Computed values

BLYP gives a neutral Fe vacancy in NiFeSb (R3m) (24-atom cell, from the pure elements) (remark: doubtful: it includes the strain energy of another functional's geometry) a defect formation enthalpy ΔH$_f$ of -0.61 eV. GGA-PBE predicts that the $\mathrm{V_{Hf}}$[0] defect (15-fold site) in Hf$_5$Si$_3$ (hafnium silicide) (P6$_3$/mcm) (32-atom supercell, Si-rich conditions) has a defect formation enthalpy ΔH$_f$ of 2.39 eV.